The (010) surface plane of GaNbO4 in Cmmm, orthorhombic (6.7 Å film) was studied in GGA-PBE (remark: doubtful: it includes the strain energy of another functional's geometry), where its E_surf equals 0.08 J/m².

The (100) surface plane of NaLiC2 in Imm2, orthorhombic (6.1 Å film) was studied in PET-OMat-S (machine-learned potential), where its E_surf equals 0.36 J/m².

Within GGA-PBE, the (0001) surface plane of rhombohedral Sb (14.7 Å film) is found to have an E_surf of 0.16 J/m².

The (010) surface plane of anticotunnite Na2S (4.3 Å film) was studied in LDA (remark: doubtful: it includes the strain energy of another functional's geometry), where its E_surf equals 0.38 J/m².

The (11-20) surface plane of CdHg2Se3 in P3m1, trigonal (4.3 Å film) was studied in PET-MAD-S 1.6 (machine-learned potential), where its E_surf equals 0.22 J/m².

Within GGA-PBE, the (110) surface plane of rock-salt NaCl in Fm-3m, cubic (10.1 Å film) is found to have an E_surf of 0.32 J/m². When NaCl (Fm-3m) is measured, the surface energy is 0.3 J/m² (experimental).

The (11-20) surface plane of MnBi in P63/mmc, hexagonal (6.2 Å film) was studied in GGA-PBEsol (remark: doubtful: it includes the strain energy of another functional's geometry), where its E_surf equals 1.06 J/m².

The (100) surface plane of W2MoSi6 in Fmmm, orthorhombic (9.1 Å film) was studied in r²SCAN (remark: doubtful: it includes the strain energy of another functional's geometry), where its E_surf equals 2.38 J/m².

The (10-10) surface plane of Ti2AlC MAX phase (13.3 Å film) was studied in GGA-PBEsol (remark: doubtful: it includes the strain energy of another functional's geometry), where its E_surf equals 2.96 J/m².

The (001) surface of ScGaN2 in Fd-3m (10.9 Å film) was studied in GGA-PBE (remark: doubtful: it includes the strain energy of another functional's geometry), where its E_surf equals 0.82 J/m².

Within MACE-MPA-0 (machine-learned potential), the (010) surface plane of SnSiO4 in Cmmm, orthorhombic (13.0 Å film) is found to have an E_surf of 1.08 J/m².

Within LDA, the (0001) surface plane of Sc2O3 in P-3m1, trigonal (16.6 Å film) (remark: doubtful: it includes the strain energy of another functional's geometry) is found to have an E_surf of 0.94 J/m².

The (010) surface of PdSe2 in Pa-3 (9.5 Å film) was studied in CHGNet 0.3.0 (machine-learned potential), where its E_surf equals 0.05 J/m².

The (110) surface plane of rock-salt ZrN in Fm-3m, cubic (13.0 Å film) was studied in GGA-PBEsol (remark: doubtful: it includes the strain energy of another functional's geometry), where its E_surf equals 2.88 J/m².

Within MEAM (force field), the (110) surface plane of L10 CoNi in P4/mmm, tetragonal (5.1 Å film) is found to have an E_surf of 1.98 J/m².

Within SevenNet-l3i5 (machine-learned potential), the (11-20) surface of RbCd4As3 in R-3m (6.7 Å film) is found to have an E_surf of 0.34 J/m².

The (100) surface plane of SrCu2O3 in Cmmm, orthorhombic (9.8 Å film) was studied in GGA-PBEsol, where its E_surf equals 0.96 J/m².

The (010) surface plane of Ba2LaSbO6 in C2/m, monoclinic (6.1 Å film) was studied in GGA-PBEsol, where its E_surf equals 1.14 J/m².

The (100) surface plane of Mg4PdZn in C2/m, monoclinic (5.0 Å film) was studied in GGA-PBE, where its E_surf equals 0.71 J/m².

Within EAM (force field), the (010) surface plane of Fe2Co in Fmmm, orthorhombic (9.9 Å film) is found to have an E_surf of 1.66 J/m².

The (100) surface plane of TaNi3 in Pmmn, orthorhombic (4.3 Å film) was studied in SevenNet-l3i5 (machine-learned potential), where its E_surf equals 1.53 J/m².

Within GGA-PBEsol, the (10-10) surface plane of RuCu in R-3m, rhombohedral (4.5 Å film) is found to have an E_surf of 2.46 J/m².

Within rev-vdW-DF2, the (100) surface plane of In2GaAs3 in I-4m2, tetragonal (4.2 Å film) (remark: doubtful: it includes the strain energy of another functional's geometry) is found to have an E_surf of 0.53 J/m².

The (001) surface of rock-salt AgCl in Fm-3m (8.2 Å film) was studied in WC (remark: doubtful: it includes the strain energy of another functional's geometry), where its E_surf equals 0.20 J/m².